Relaxed structures from a DFT study of Mn on Al's site at the As core of the 30° Shockley partial in AlAs (F-43m)

They can include metastable forms and reference structures, such as a clean host or a free molecule. Learned potentials proposed many of the starting structures, and made any amorphous part.

The defect in the dipole's cell (Al287As288Mn, charge -1, net moment 5 μB), relaxed in r2SCAN:
576
Lattice="21.4726 -19.6914 0.9582 20.3661 19.6914 -0.876 0 0 16.0645" pbc="T T T"
As 12.509 9.4 -0.39
Al 14.842 10.218 -0.266
Al 28.77 10.241 -0.294
As 17.203 6.121 -0.223
As 24.184 6.134 -0.172
Al 19.526 6.94 -0.18
Al 26.492 6.955 -0.218
As 19.509 9.401 -0.188
As 26.465 9.405 -0.22
Al 21.83 10.222 -0.175
As 14.87 12.688 -0.237
Al 17.204 13.503 -0.154
Al 24.154 13.505 -0.154
Al 24.248 3.68 -0.116
As 21.836 12.68 -0.134
As 17.26 15.966 -0.064
As 24.176 15.96 -0.068
Al 19.593 16.802 -0.03
Al 26.899 -2.868 0.226
Al 13.004 -2.931 0.252
As 31.691 -3.605 0.378
Al 10.749 -6.318 0.485
Al 31.669 -6.097 0.471
As 10.777 -3.919 0.515
As 8.402 -7.017 0.622
Al 6.118 -2.887 0.766
Al 34.047 -2.823 0.823
As 6.142 -0.428 1.006
Al 3.905 0.434 1.019
As 41.212 -0.424 1.075
Al 38.929 0.415 1.125
As 34.203 -0.374 1.211
As 4.228 2.884 1.224
Al 6.609 3.649 1.304
As 6.656 6.123 1.381
Al 34.541 3.76 1.487
As 34.586 6.203 1.531
Al 9.007 6.905 1.525
As 11.428 2.785 1.609
As 32.234 3.023 1.644
Al 11.344 10.249 1.595
Al 13.744 3.648 1.741
As 13.699 6.119 1.682
Al 29.952 7.01 1.671
As 29.942 9.447 1.692
Al 27.712 3.69 1.844
As 20.704 6.13 1.835
As 27.66 6.145 1.782
Al 16.025 6.94 1.771
Al 23.018 6.949 1.835
As 16.017 9.406 1.754
As 22.993 9.405 1.829
Al 18.344 10.222 1.817
Al 25.308 10.226 1.797
As 25.305 12.677 1.835
As 9.581 -0.647 1.857
As 30.08 -0.431 1.937
Al 11.795 0.35 1.911
As 18.448 2.857 1.863
As 25.415 2.859 1.897
Al 20.763 3.672 1.89
As 18.36 12.685 1.856
Al 20.685 13.507 1.882
As 16.288 -0.425 1.986
As 23.254 -0.423 2.04
Al 18.587 0.401 1.997
Al 25.553 0.404 2.016
As 20.726 15.966 1.969
Al 23.047 16.805 1.959
As 18.741 -16.815 2.209
Al 21.062 -15.983 2.176
As 21.138 -13.523 2.249
Al 21.14 -6.149 2.246
As 21.082 -3.692 2.174
Al 16.439 -2.875 2.175
Al 23.394 -2.878 2.178
Al 16.531 -12.685 2.315
Al 23.466 -12.704 2.259
As 16.534 -10.234 2.342
As 23.49 -10.243 2.28
Al 18.848 -9.419 2.288
Al 25.821 -9.437 2.326
As 18.826 -6.964 2.268
As 25.811 -6.973 2.292
Al 14.193 -6.176 2.335
As 14.158 -3.728 2.267
As 28.095 -3.694 2.27
Al 30.415 -2.839 2.311
Al 32.211 0.671 2.303
Al 28.139 -6.156 2.362
As 30.496 -10.296 2.452
Al 11.908 -9.478 2.467
As 11.907 -7.052 2.489
As 32.839 -6.955 2.508
Al 9.592 -3.041 2.469
Al 7.25 -6.193 2.648
Al 35.182 -6.167 2.721
As 7.259 -3.75 2.727
As 35.238 -3.701 2.811
Al 37.593 -2.889 2.915
As 2.758 -0.423 2.994
Al 7.532 0.335 2.952
Al 0.494 0.424 3.036
As 37.807 -0.433 3.128
Al 35.513 0.376 3.211
As 7.825 2.79 3.298
As 35.66 2.855 3.448
Al 10.202 3.562 3.576
As 10.183 6.06 3.561
Al 33.431 7.021 3.56
As 12.513 9.41 3.626
Al 31.14 3.834 3.688
As 31.105 6.264 3.678
Al 12.508 6.926 3.669
Al 28.781 10.252 3.717
As 14.953 2.855 3.791
As 28.889 2.864 3.836
As 17.213 6.136 3.795
As 24.189 6.136 3.843
Al 19.535 6.949 3.837
Al 26.498 6.965 3.794
As 19.516 9.409 3.826
As 26.473 9.417 3.794
Al 14.847 10.226 3.752
Al 21.837 10.23 3.84
As 14.871 12.696 3.783
As 21.94 2.857 3.911
Al 17.269 3.676 3.855
Al 24.246 3.679 3.897
As 21.846 12.688 3.878
Al 17.207 13.508 3.868
Al 24.164 13.515 3.856
As 24.202 15.971 3.933
As 12.869 -0.438 4.016
As 19.761 -0.414 4.029
Al 15.143 0.399 3.991
Al 22.069 0.402 4.027
Al 28.993 0.389 3.983
As 17.263 15.97 3.965
Al 19.601 16.805 3.998
As 26.696 -0.422 4.051
As 22.206 -16.808 4.175
Al 17.598 -15.991 4.236
Al 24.547 -15.981 4.191
As 17.597 -3.687 4.2
As 24.578 -3.698 4.207
Al 19.9 -2.869 4.166
Al 26.895 -2.871 4.244
As 17.67 -13.529 4.306
As 24.624 -13.519 4.266
Al 19.988 -12.705 4.268
Al 26.97 -12.727 4.334
As 26.998 -10.254 4.343
As 20.005 -10.245 4.291
Al 22.326 -9.428 4.287
As 15.348 -6.964 4.349
As 22.311 -6.968 4.261
Al 24.633 -6.156 4.285
Al 17.656 -6.141 4.273
Al 12.98 -2.889 4.253
Al 15.373 -9.414 4.36
Al 29.335 -9.441 4.438
As 29.346 -6.957 4.39
As 31.704 -3.594 4.382
As 13.063 -10.23 4.476
Al 10.735 -6.209 4.486
Al 31.673 -6.09 4.482
As 10.722 -3.78 4.491
As 8.412 -6.998 4.632
Al 6.149 -2.868 4.767
Al 34.081 -2.859 4.823
As 6.226 -0.41 4.914
Al 32.279 0.67 4.903
Al 3.966 0.426 4.976
As 41.221 -0.423 5.134
Al 38.929 0.411 5.177
As 4.248 2.88 5.223
As 34.413 -0.447 5.251
Al 6.631 3.637 5.297
As 6.665 6.118 5.381
Al 34.569 3.767 5.476
As 34.598 6.209 5.538
Al 9.01 6.913 5.541
Al 11.346 10.254 5.611
As 11.434 2.81 5.651
As 32.283 3 5.665
As 13.705 6.132 5.703
Al 29.952 7.034 5.703
As 29.94 9.475 5.72
As 9.455 -0.553 5.751
Al 13.747 3.664 5.769
Al 27.713 3.699 5.825
As 27.662 6.157 5.796
Al 16.033 6.948 5.789
Al 23.023 6.956 5.849
As 16.026 9.413 5.77
As 22.999 9.413 5.844
Al 18.354 10.228 5.833
Al 25.313 10.237 5.811
As 25.312 12.689 5.849
As 18.456 2.864 5.886
As 25.416 2.864 5.91
Al 20.769 3.678 5.909
As 20.709 6.137 5.852
As 18.376 12.69 5.871
Al 20.703 13.515 5.897
As 16.287 -0.41 6.043
As 30.283 -0.362 5.985
Al 11.639 0.36 6
Al 18.589 0.408 6.026
Al 25.54 0.407 6.039
As 20.764 15.975 5.984
Al 23.095 16.814 5.972
As 23.243 -0.421 6.053
As 18.743 -16.817 6.227
Al 21.066 -15.986 6.196
As 21.079 -3.69 6.185
Al 16.418 -2.863 6.197
Al 23.391 -2.875 6.193
As 21.142 -13.525 6.267
Al 16.539 -12.679 6.326
Al 23.47 -12.705 6.277
As 23.496 -10.241 6.297
Al 18.851 -9.415 6.302
Al 25.826 -9.43 6.338
As 18.826 -6.96 6.279
As 25.823 -6.963 6.305
Al 21.14 -6.146 6.26
As 14.12 -3.684 6.29
As 28.124 -3.671 6.279
Al 30.448 -2.8 6.317
As 16.538 -10.228 6.354
Al 14.173 -6.136 6.356
Al 28.152 -6.14 6.372
As 30.498 -10.29 6.467
Al 11.889 -9.401 6.491
As 11.866 -6.951 6.519
As 32.838 -6.95 6.523
Al 9.549 -2.845 6.471
Al 7.255 -6.17 6.656
Al 35.182 -6.17 6.746
As 7.271 -3.734 6.734
As 35.231 -3.703 6.847
Al 37.585 -2.885 6.94
Al 7.56 0.38 6.904
As 2.888 -0.414 7.015
Al 0.592 0.416 7.056
As 37.77 -0.424 7.181
Al 35.488 0.448 7.268
As 7.811 2.83 7.32
As 35.669 2.9 7.468
Al 10.188 3.587 7.596
As 10.181 6.08 7.583
Al 33.432 7.019 7.559
As 12.516 9.416 7.643
Al 31.12 3.769 7.67
As 31.119 6.215 7.685
Al 12.509 6.933 7.689
Al 28.779 10.286 7.736
As 14.949 2.863 7.814
As 28.858 2.893 7.847
As 17.215 6.14 7.813
Al 26.499 6.974 7.808
As 19.522 9.415 7.844
As 26.477 9.43 7.811
Al 14.851 10.224 7.769
As 14.881 12.691 7.798
Al 29.048 0.45 7.94
As 21.947 2.862 7.928
Al 17.269 3.678 7.876
Al 24.252 3.689 7.91
As 24.191 6.145 7.859
Al 19.537 6.954 7.854
Al 21.843 10.238 7.857
As 21.86 12.698 7.898
Al 17.216 13.505 7.88
Al 24.182 13.528 7.876
As 19.779 -0.415 8.04
As 26.751 -0.411 8.047
Al 15.087 0.409 8.033
Al 22.076 0.406 8.042
As 17.281 15.967 7.971
As 24.238 15.988 7.963
Al 19.619 16.802 8.005
As 12.783 -0.41 8.084
As 22.231 -16.811 8.186
Al 24.57 -15.991 8.197
As 17.595 -3.689 8.208
As 24.589 -3.689 8.217
Al 19.9 -2.87 8.179
Al 26.91 -2.866 8.25
Al 17.618 -15.981 8.254
As 17.678 -13.521 8.32
As 24.634 -13.526 8.28
Al 19.995 -12.7 8.283
Al 26.975 -12.725 8.337
As 20.011 -10.24 8.304
Al 22.332 -9.423 8.301
As 22.317 -6.963 8.273
Al 24.64 -6.151 8.297
Al 17.654 -6.143 8.284
Al 12.943 -2.855 8.296
As 26.999 -10.252 8.354
Al 15.371 -9.412 8.367
As 15.345 -6.962 8.351
As 29.343 -6.953 8.404
As 31.689 -3.6 8.402
As 13.057 -10.224 8.471
Al 29.333 -9.435 8.45
Al 10.694 -6.081 8.532
Al 31.671 -6.095 8.5
As 10.636 -3.613 8.558
As 8.405 -6.961 8.654
Al 6.202 -2.868 8.791
Al 34.047 -2.856 8.846
As 6.439 -0.413 8.97
Al 4.117 0.413 9.021
As 41.262 -0.426 9.124
As 34.254 -0.397 9.236
Al 38.977 0.415 9.169
As 4.263 2.878 9.242
Al 6.62 3.678 9.31
As 6.662 6.149 9.397
Al 34.577 3.772 9.505
As 34.593 6.211 9.546
Al 9.007 6.939 9.556
Al 11.349 10.257 9.628
As 11.4 2.81 9.676
As 32.256 3.047 9.698
As 13.699 6.125 9.724
Al 29.951 7.032 9.695
As 29.941 9.474 9.721
Al 13.73 3.652 9.789
As 27.662 6.161 9.81
Al 16.027 6.944 9.808
As 16.023 9.411 9.79
Al 18.351 10.227 9.849
Al 25.318 10.246 9.829
As 18.458 2.865 9.903
As 25.414 2.865 9.925
Al 20.77 3.682 9.923
Al 27.706 3.705 9.861
As 20.71 6.14 9.869
Al 23.024 6.961 9.866
As 23.003 9.419 9.861
As 18.374 12.69 9.889
As 25.323 12.701 9.874
Al 20.701 13.515 9.913
As 16.318 -0.417 10.03
As 30.118 -0.421 10.027
Al 18.609 0.409 10.028
Al 25.557 0.41 10.034
As 20.76 15.975 10.002
Al 23.09 16.815 9.987
As 23.259 -0.42 10.057
Al 11.663 0.378 10.147
Al 32.261 0.677 10.144
As 18.763 -16.814 10.241
Al 21.085 -15.986 10.207
As 21.085 -3.69 10.195
Al 16.423 -2.87 10.208
Al 23.398 -2.875 10.204
As 21.149 -13.525 10.281
Al 16.54 -12.681 10.339
Al 23.476 -12.706 10.289
As 23.497 -10.243 10.311
Al 18.853 -9.417 10.313
As 18.829 -6.963 10.288
As 25.818 -6.969 10.321
Al 21.143 -6.147 10.272
As 14.126 -3.7 10.291
As 28.105 -3.686 10.3
As 16.539 -10.231 10.361
Al 25.827 -9.435 10.352
Al 28.145 -6.153 10.391
Al 14.179 -6.148 10.364
Al 30.433 -2.857 10.354
As 30.497 -10.27 10.482
Al 11.888 -9.402 10.484
As 11.866 -6.951 10.503
As 32.842 -6.949 10.539
Al 7.269 -6.155 10.692
Al 9.599 -2.832 10.715
Al 35.187 -6.172 10.754
As 7.299 -3.708 10.787
As 35.243 -3.705 10.841
Al 37.602 -2.896 10.943
As 2.889 -0.411 11
Al 0.588 0.417 11.058
Al 7.549 0.42 11.075
As 37.816 -0.437 11.154
Al 35.542 0.403 11.224
As 7.783 2.878 11.334
As 9.761 -0.487 11.416
As 35.681 2.869 11.473
Al 10.171 3.615 11.632
As 10.17 6.102 11.59
Al 33.434 7.02 11.568
Al 31.105 3.852 11.713
As 31.102 6.274 11.701
Al 12.502 6.932 11.708
As 12.515 9.415 11.66
As 14.954 2.859 11.831
As 17.214 6.14 11.83
Al 26.495 6.972 11.823
As 26.473 9.423 11.827
Al 14.847 10.227 11.787
Al 28.781 10.258 11.751
As 14.873 12.698 11.817
As 21.943 2.859 11.942
As 28.864 2.882 11.867
Al 17.268 3.682 11.892
Al 24.244 3.685 11.925
As 24.189 6.141 11.873
Al 19.535 6.952 11.87
As 19.517 9.411 11.86
Al 21.838 10.232 11.873
As 21.848 12.69 11.914
Al 17.209 13.507 11.898
Al 24.167 13.517 11.895
Al 22.083 0.403 12.049
Al 28.957 0.417 12.025
As 17.267 15.97 11.995
As 24.205 15.975 11.983
Al 19.605 16.805 12.02
As 12.998 -0.444 12.085
As 19.787 -0.417 12.051
As 26.682 -0.424 12.078
Al 15.234 0.418 12.06
As 22.23 -16.811 12.207
Al 24.569 -15.992 12.214
As 17.608 -3.697 12.213
As 24.579 -3.698 12.236
Al 19.909 -2.872 12.189
Al 17.624 -15.984 12.264
As 17.676 -13.524 12.333
As 24.634 -13.527 12.296
Al 19.995 -12.703 12.296
As 20.008 -10.243 12.319
Al 22.33 -9.427 12.316
As 22.312 -6.967 12.289
Al 24.635 -6.158 12.316
Al 17.662 -6.15 12.294
Al 13.003 -2.891 12.332
Al 26.898 -2.875 12.276
Al 26.973 -12.719 12.36
As 26.997 -10.248 12.374
Al 15.377 -9.422 12.377
As 15.356 -6.975 12.355
As 29.342 -6.954 12.425
As 31.699 -3.61 12.423
As 13.064 -10.233 12.463
Al 29.333 -9.436 12.473
Al 31.674 -6.106 12.518
Al 10.739 -6.201 12.572
As 8.415 -6.992 12.675
As 10.731 -3.767 12.651
Al 6.155 -2.877 12.815
Al 34.069 -2.879 12.845
As 6.28 -0.416 13.006
As 41.23 -0.42 13.127
Al 4.006 0.425 13.052
Al 32.226 0.678 13.114
As 34.365 -0.436 13.221
Al 38.934 0.415 13.196
As 4.24 2.883 13.27
Al 6.601 3.68 13.337
As 6.656 6.148 13.423
Al 34.581 3.767 13.5
As 11.353 2.693 13.624
As 34.591 6.207 13.556
Al 9.007 6.924 13.581
Al 11.346 10.253 13.646
As 32.27 3.026 13.679
As 13.68 6.086 13.733
Al 29.943 7.025 13.733
As 29.94 9.459 13.746
Mn 11.321 0.101 13.845
Al 13.662 3.596 13.788
As 27.653 6.157 13.826
Al 16.008 6.923 13.822
As 16.013 9.394 13.803
Al 25.305 10.221 13.847
As 18.462 2.86 13.916
As 25.402 2.861 13.94
Al 20.771 3.677 13.942
Al 27.691 3.704 13.866
As 20.707 6.133 13.885
Al 23.02 6.95 13.883
As 22.991 9.404 13.878
Al 18.341 10.215 13.865
As 18.364 12.679 13.903
As 25.296 12.67 13.889
Al 20.689 13.506 13.929
As 30.224 -0.385 14.016
As 20.738 15.966 14.016
Al 23.06 16.809 14.006
As 16.379 -0.434 14.068
As 23.231 -0.426 14.082
Al 18.649 0.407 14.061
Al 25.519 0.406 14.068
Al 21.074 -15.986 14.224
As 21.08 -3.694 14.213
Al 16.458 -2.888 14.224
Al 23.391 -2.879 14.223
As 18.749 -16.815 14.261
As 21.143 -13.524 14.298
Al 23.472 -12.706 14.305
As 23.495 -10.243 14.328
Al 18.85 -9.42 14.33
As 18.826 -6.965 14.306
As 25.82 -6.966 14.34
Al 21.14 -6.15 14.289
As 14.177 -3.741 14.314
As 28.117 -3.674 14.317
Al 16.538 -12.684 14.354
As 16.535 -10.234 14.378
Al 25.826 -9.433 14.374
Al 14.206 -6.185 14.381
Al 28.149 -6.145 14.411
Al 30.447 -2.831 14.365
As 30.495 -10.281 14.505
Al 11.909 -9.479 14.503
As 11.917 -7.055 14.521
As 32.838 -6.953 14.56
Al 7.242 -6.21 14.701
Al 9.546 -3.024 14.714
Al 35.178 -6.162 14.776
As 7.228 -3.773 14.797
As 35.221 -3.69 14.879
Al 37.577 -2.882 14.965
As 2.818 -0.417 15.026
Al 0.54 0.42 15.071
Al 7.301 0.408 15.105
As 37.728 -0.416 15.181
Al 35.434 0.453 15.311
As 9.459 -0.642 15.393
As 7.762 2.836 15.354
As 35.651 2.904 15.504
Al 10.182 3.533 15.58
As 10.17 6.042 15.609
Al 33.435 6.988 15.597
Al 31.1 3.766 15.721
As 31.112 6.209 15.709
Al 12.495 6.913 15.713
As 14.928 2.826 15.822
As 12.833 -0.516 15.929
As 28.839 2.887 15.873
Al 17.248 3.658 15.897
Al 15.107 0.365 15.993
Al 28.998 0.444 15.989
As 21.945 2.856 15.962
As 19.792 -0.422 16.091
As 26.711 -0.416 16.071
Al 22.083 0.401 16.085
As 22.214 -16.81 16.225
Al 24.552 -15.983 16.239
As 17.615 -3.701 16.246
Al 19.914 -2.876 16.214
Al 17.606 -15.981 16.285
As 24.626 -13.522 16.315
Al 19.988 -12.701 16.313
As 20.004 -10.241 16.337
Al 22.326 -9.426 16.333
As 22.31 -6.966 16.307
Al 17.665 -6.154 16.319
Al 24.633 -6.155 16.333
As 24.58 -3.694 16.252
As 17.668 -13.521 16.353
Al 26.969 -12.727 16.386
As 26.996 -10.254 16.395
Al 15.376 -9.434 16.402
As 15.361 -6.986 16.389
As 29.34 -6.957 16.443
As 13.068 -10.266 16.501
Al 29.332 -9.439 16.491
